First-principles data

HSE06 on r²SCAN geometries gives a Ga atom (bonded to 6 O; 3.61 Å from the defect) at an O vacancy holding two H (charge +2; as one H on metal and a hydroxyl; the missing O was bonded to 3 Ga; nearest metals Ga at 1.8 Å, Ga at 1.8 Å, Ga at 2.5 Å, Ga at 3.3 Å and Ga at 3.4 Å) in amorphous ternary oxide containing gallium and zinc in a mole ratio of 5 to 1 (remark: such values missed their lab check; a learned potential made the glass) a quadrupole coupling C_Q of ⁷¹Ga of 27.9 MHz.
BEEF-vdW on rescaled rev-vdW-DF2 geometries gives H out-diffusion at the ferromagnetic Co(0001) surface (adsorbed hydrogen at 10.5 atoms per nm² (5 per cell), only the most loosely bound atom below the surface, moving from its most favorable site between 2.15 and 4.3 Å deep to the most favorable one at most 2.15 Å deep) (remark: not checked against measurements) an overall barrier (without zero-point energy) of 0.61 eV.
r²SCAN ΔSCF on r²SCAN+rVV10 geometries gives a Ti atom (in C9H21O3Ti; bonded to 3 O, and to 3 O of the surface) of the adsorbed product of the step O-H* + Ti(OiPr)4 → O-Ti(OiPr)3* + iPrOH on hydroxylated m-HfO2(-111) surface with terminal OH, bridging OH and H2O coverages of 2.3, 2.3 and 2.3 nm⁻² (coverage 0.76 × 10¹⁴ cm⁻²) (remark: its lab check passed, but had no case like this; its calibration, in a metal, may not carry over; the product may have lower forms; less sure for a transition metal in a compound) a core-level Ti 2p3/2 binding energy (from the vacuum level of the adsorbate-free surface, calibrated to one measured line) of 462.32 eV.
HSE06 on r²SCAN geometries gives a Zn atom (bonded to 4 O; 3.79 Å from the defect) at interstitial H (charge -1; as H on metal; nearest metals Zn at 1.7 Å, Ga at 1.7 Å, Ga at 3.2 Å, Ga at 3.3 Å and Ga at 3.4 Å) in amorphous ternary oxide containing gallium and zinc in a mole ratio of 2 to 1 (remark: such values missed their lab check; a learned potential made the glass; usually not the lowest form at this charge; includes a lasting rearrangement of the glass) a quadrupole coupling C_Q of ⁶⁷Zn of -17.7 MHz.
r2SCAN gives an O atom (neighbours Zn at 2.06 Å (which has 5 O), In at 2.07 Å (5 O), In at 2.13 Å (5 O), In at 2.52 Å (4 O); 3.06 Å from the defect) at an O vacancy holding one H (charge -1; as H on metal; the missing O was bonded to 4 In; nearest metals In at 1.9 Å, In at 2.0 Å, In at 2.3 Å, In at 2.9 Å and Zn at 3.7 Å) in amorphous ternary oxide containing indium and zinc in a mole ratio of 5 to 1 (remark: such values missed their lab check; a learned potential made the glass; it may ionize in a larger cell; metals trap two of the electrons, and in HSE06 such forms are almost never as stable as charge +1) a quadrupole coupling C_Q of ¹⁷O of -3.61 MHz and a field-gradient asymmetry η of 0.64.
r2SCAN gives an O atom (bonded to 2 In and 1 Ga; to 3 In and 1 Ga without the defect; 1.70 Å from the defect) at interstitial H (charge -1; as a hydroxyl; nearest metals In at 2.6 Å, In at 2.6 Å, In at 2.6 Å, Ga at 2.8 Å and In at 2.9 Å) in amorphous ternary oxide containing indium and gallium in a mole ratio of 2 to 1 (remark: such values missed their lab check; a learned potential made the glass; it may ionize in a larger cell; metals trap two of the electrons, and in HSE06 such forms are almost never as stable as charge +1) a quadrupole coupling C_Q of ¹⁷O of 3.71 MHz and a field-gradient asymmetry η of 0.45.
B3LYP-D4/C-PCM with no outer waters predicts that [ReO3(C4H5O6)(H2O)] dissolved in water (distorted octahedral, singlet, ligand bound by 1 alcohol O and 1 carboxyl O, protonated at alcohol O and carboxyl O ×2; ligand, in any protonation state: L-tartrate) has a highest harmonic wavenumber of 3785 cm-1.
PBEsol on HSE06 geometries predicts that a defect pair of gallium substituting for indium and fluorine in an interstitial position in bixbyite indium sesquioxide (space group Ia-3, #206) (charge 0, spin 1/2, on the In site with 6 O at a mean 2.18 Å, about C1 symmetry, nucleus: F with 2 In at 2.11 to 2.14 Å and 1 O at 2.34 Å, part of the defect, 2.34 Å from the atom with the most spin) (remark: in a test radical the isotropic part was over 25% off the all-electron value) has an isotropic ¹⁹F hyperfine coupling a of 43.6 MHz and an axial ¹⁹F hyperfine coupling b (A∥ = a + 2b) of 136 MHz.
HSE06 on r²SCAN+rVV10 geometries predicts that scandium-doped HfO2, antipolar orthorhombic phase (Pbca), 6.25% of cation sites doped, 1.56% of oxygen sites vacant as compensation (in-plane cell vectors of the polar phase's (111) plane scaled by +3% biaxial strain, own orientation of lowest energy, one special quasi-random Hf30Sc2O63 cell) (remark: not checked against measurements) has a highest filled level relative to the polar Pca21 film's (aligned at the anions) of -0.05 eV and a lowest empty level relative to the polar Pca21 film's (aligned at the anions) of -0.16 eV.
HSE06 on r²SCAN geometries gives an O atom (bonded to 3 In and 1 Ga at 1.99 to 2.30 Å) in amorphous indium gallium zinc oxide with an atomic ratio of In:Ga:Zn = 5:1:3 (defect-free quenched configuration #6) (remark: such values missed their lab check; a learned potential made the glass) a quadrupole coupling C_Q of ¹⁷O of -1.24 MHz.
r²SCAN+rVV10 gives a C atom (in C4F4; bonded to F and 2 C; C-F 1.35 Å, C-C 1.35 to 1.45 Å) of reacted hexafluorobutadiene (split into 2 × F (on Al) and C4F4 (on Al)) on bare Al(111) surface (coverage 0.91 × 10¹⁴ cm⁻²) (remark: other products may be lower) a height above the adsorbate-free surface's top heavy atom of 2.4 Å.
RPBE on r²SCAN geometries gives Ag on Ta's site in amorphous TaC (mean over sites) (remark: not checked against measurements; a learned potential made the glass; some hops differ from the host atom's; only 2 sites gave a value; sites were chosen for an easy hop of the host's atom) a binding energy to a neighbouring Ta vacancy (positive if they attract) of 0.08 eV.
PBEsol ΔSCF on r²SCAN+rVV10 geometries predicts that a C atom (bonded to 2 H and O, and to Ti of the surface) of intact adsorbed HCHO on pristine TiN (100) facet (coverage 0.86 × 10¹⁴ cm⁻²) (remark: not checked against measurements) has a core-level C 1s binding-energy shift (relative to C bonded to 2 H and O in gaseous HCHO, after adding the adsorbate-free surface's work function) of -7.28 eV.
r²SCAN+rVV10 predicts that Ru_5/β-Si3N4(10-10), NH2 density 4.5 nm⁻², NH density 4.5 nm⁻² (lowest in energy among the flat-lying isomers) (remark: the flat form isn't level) has a shortest distance to a surface H atom of 2.04 Å, a net Bader charge on the cluster of 0.01 e, a net Hirshfeld spin moment on the cluster of 3.8 μB and an adhesion energy against the free cluster frozen in this shape (positive if bound) of 4.03 eV.
r²SCAN+rVV10 gives the band of the skeletal bend at C bonded to three C and Ru (mixed with the rock of CH3 bonded to C; the highest in wavenumber of 3 such; one mode per cell) at the reacting site after the step Ru(dmbd)(CO)3 → Ru(dmbd)(CO)2* + CO* (dmbd = 2,3-dimethylbutadiene) on bare Mo(110) (1.1 nm² cell) (remark: not checked against measurements; the product may have lower forms) an infrared intensity (per cell, field normal to the surface) of 0.1 km/mol.
DD-PBE0 on HSE06 geometries gives osmium substituting for aluminum in aluminium nitride (AlN) (charge +2, spin 1/2, about Cs symmetry, nucleus: Al with 4 N at 1.87 to 1.95 Å, 3.25 Å from the atom with the most spin, mean of 2 alike) a quadrupole coupling eQVzz/h of ²⁷Al of 5.53 MHz and a net spin on the atom (in its Voronoi cell) of 0.006 electrons.
HSE06 predicts that ruthenium substituting for aluminum in alpha-aluminium oxide (charge -2, spin 1/2, about C1 symmetry, nucleus: O with 3 Al at 1.75 to 1.90 Å and 1 Ru at 2.30 Å, 2.3 Å from the atom with the most spin) (remark: this charge is never the stable one) has an isotropic ¹⁷O hyperfine coupling a of -96.8 MHz, an axial ¹⁷O hyperfine coupling b (A∥ = a + 2b) of -13.3 MHz, a quadrupole coupling eQVzz/h of ¹⁷O of 2.51 MHz, a field-gradient asymmetry η of 0.54, a net spin on the atom (in its Voronoi cell) of 0.089 electrons and a net s spin on the atom (in its PAW sphere) of 0.011 electrons.
ωB97M-V/SMD//B3LYP-D4 gives the bond-cleaving attack of HF, accompanied by H3PO4, on the Si–N bond of the Si3N4 cluster model Si(NH2)(OH)2-N(SiH3)2 in water (associative mechanism, 3 additional explicit waters, preformed etchant complex at 1 mol/L) (remark: this method missed its lab check; probably overstates the barrier, as another protonated group would leave first; ωB97M-V's Si-N barriers are far below those from measured etch rates) a Gibbs energy barrier at 25 °C (largest rise from the reactants or any minimum reached first) of 27.9 kJ/mol and a log10 of the Eyring rate per bond in s⁻¹ (25 °C, 1 mol/L of preassociated etchant) of 7.9.
HISS predicts that V_N near the interface of coherently strained Al0.5Ga0.5N on GaN(0001) (6.1 Å deep in Al0.5Ga0.5N, from interface 1 (Ga-polar (0001) GaN against Al0.5Ga0.5N), coordinated by 2 Al and 2 Ga) (remark: one site in one model; shallow levels aren't counted) has a stable charge with the Fermi level at the VBM of GaN of 3 e and a stable charge with the Fermi level at the CBM of GaN of 0.00 e.
PBEsol predicts that diffusion of the pair of substitutional Ti and a vacancy on Rh sites along the Σ3 (111)[1-10] symmetric tilt grain boundary in CsCl-type RhAl (remark: not checked against measurements; a path might leave an antisite behind; not relaxed in its magnetic state) has a migration barrier (along [1-10]) of 2.41 eV, a migration barrier (along [11-2]) of 2.41 eV, a migration barrier in the easiest direction minus the bulk's of -1.40 eV and a migration barrier in the easiest direction minus the bulk's, plus the segregation energy of -3.25 eV.
PBEsol gives Si migration along the N-terminated Rh(111)/TiN(111) coincidence interface (coincidence-site match of 16:13 surface cells, θ = 13.9°, TiN strain -0.4%, -0.4%) (remark: the same calculation in r2SCAN missed its lab check; an idealized interface) an activation energy including any defect formation (along [-101]) of 2.29 eV, an activation energy including any defect formation (along [1-21]) of 2.29 eV, an activation energy in the easiest direction minus the bulk's of -0.95 eV and an activation energy in the easiest direction minus the bulk's, plus the segregation energy of -1.14 eV.
RPBE//rev-vdW-DF2 gives the elementary step Si3H8* ⟶ SiH3SiH2* + SiH3* on NbSi2(10-12) (Si termination) precovered with 7.8 CH3/nm² (A = 1.53 nm²) (remark: the saddle has no imaginary mode on a rigid slab; the surface itself rearranges; the layer rearranges into a higher form than its reference, and a lower one may exist; may include a further rebuilding of the surface; it binds differently on the clean surface; the clean surface's value is doubtful; further bonds break past the saddle) an energy of the transition state less that on the clean surface, both relative to the gas of 2.39 eV.
RPBE//r²SCAN+rVV10 predicts that the reaction OH(surface) + 1/2 Cl2(g) → Cl(surface) + 1/2 O2(g) + 1/2 H2(g) on rearranged form of hydroxylated tetragonal SrTiO3(001), SrO-ended, with OH that bridge two Sr and lattice OH, after replacing 3.3 OH per nm² by Cl (1.21 nm² cell) (remark: not checked against measurements) has a mean reaction energy (from zero up to this coverage) of 0.55 eV.
PBE0-D3(BJ)/SMD//B3LYP-D4 with 12 explicit outer waters predicts that the single-electron reduction of the [WO2Cl2(OH)(H2O)]⁻ anion to the [WOCl2(OH)3]²⁻ dianion in aqueous solution (remark: the method's mean absolute error on like measurements is 0.19 V) has a standard reduction potential vs SHE of -0.54 V.
ωB97M-V/SMD//B3LYP-D4 gives the Si-N cleavage reaction in the SiN_x wet etch by aqueous HF (model cluster Si(NH2)2(OH)-NHSiH3) (2 additional explicit water molecules, 1 M etchant, associative mechanism) (remark: this method missed its lab check) an electronic energy of the reactant complex relative to the separated reactants of -65.7 kJ/mol, an electronic energy of the first transition state relative to the separated reactants (Si-O forms) of -45.3 kJ/mol, an electronic energy of the first intermediate relative to the separated reactants (adduct) of -67.6 kJ/mol, an electronic energy of the second transition state relative to the separated reactants (H transfer) of -66.5 kJ/mol, an electronic energy of the second intermediate relative to the separated reactants (adduct) of -77.2 kJ/mol and an electronic energy of the third transition state relative to the separated reactants (H transfer) of -76.2 kJ/mol.
RPBE//r²SCAN+rVV10 predicts that the etch step (*Ge)2(*GeI)GeI + HF(g) → (*Ge)2GeIF + *GeHI (HF breaking the Ge-Ge dimer bond) on (2×1)-reconstructed Ge(100) carrying one I on every dimer atom (cell area 1.28 nm²) (remark: r2SCAN+rVV10 missed its lab check on barriers; a lower path may exist) has an activation barrier (from the adsorbed state) of 2.54 eV, a transition-state energy (relative to the separated reactants) of 2.47 eV and a reverse barrier of 1.00 eV.
HISS predicts that V_Si near the Si2N2O/Si(001) interface (in Si, 3.5 Å from interface 1, site coordinated by 4 Si, E_F at the Si VBM, chemical potential referenced to Si) (remark: one site in one model; a broken-symmetry spin state; not checked against measurements) has a formation energy (charge +1) of 4.27 eV and a formation energy (charge 0) of 4.41 eV.
PBEsol on rescaled r²SCAN geometries predicts that I at a vacancy trap on the Ta sublattice of cubic tantalum monocarbide (TaC) (space group Fm-3m, #225) (I coordination: 6 C, incl. E_f(V_Ta) vs. elemental Ta, I source: HI, H2 released) (remark: not checked against measurements) has a solution energy (without zero-point energy) of 9.43 eV and a solution energy (with zero-point energy from r2SCAN) of 9.45 eV.
rev-vdW-DF2 predicts that P at a subsurface interstitial site of Si-terminated TaSi2(10-12) (1.0 P/nm², most stable site at depth ≤ 2.15 Å) (remark: this method missed its lab check on pure metals; a host atom moved far off its site; metastable, as a structure with a displaced host atom lies over 1 eV lower) has an absorption energy (P taken from gaseous PH3 minus 3/2 H2, negative if exothermic) of 2.47 eV and an energy relative to P on the surface of 3.94 eV.
PBEsol ΔSCF on r²SCAN+rVV10 geometries predicts that an F atom (in F3S; bonded to S; one of 3 alike) of reacted SF4 (split into F3S (on Ru) and F (on Ru)) on Ru(0001) with one hcp-bound O atom per four top-layer Ru atoms (2×2 periodicity) (coverage 0.99 × 10¹⁴ cm⁻²) (remark: not checked against measurements; other products may be lower) has a core-level F 1s binding-energy shift (relative to F bonded to S in gaseous SF4, a mean over 4 such atoms, after adding the adsorbate-free surface's work function) of -2.55 eV.
r²SCAN+rVV10//rev-vdW-DF2 predicts that CH3 on Ir(211) with 12.8 preadsorbed F atoms per nm² (A = 1.09 nm²) (remark: the same calculation in rev-vdW-DF2 missed its lab check on clean surfaces; the layer rearranges into a higher form than its reference, and a lower one may exist) has an adsorption energy (negative if bound) of -2.12 eV and a change in adsorption energy from the clean surface (positive if weaker) of 0.61 eV.
transition-state theory on r²SCAN+rVV10 gives the reaction B-N + H2S → B-SH + H-N of one molecule with one B-N bond in threefold-coordinated (sp²) amorphous BN (for one representative 1.46 Å B–N bond, attacked B coordinated by 3 N, leaving N by 3 B, at 121° and 129° to the breaking bond) (remark: not checked against measurements; the glass is a bond-switching model; may be several orders of magnitude too high; no tunnelling or back reaction) a log10 of the rate constant in s⁻¹ (once the molecule is beside the bond, 25 °C) of -18.2 and a log10 of the rate per bond in s⁻¹ (in equilibrium with the gas at 1 bar, 25 °C) of -18.4.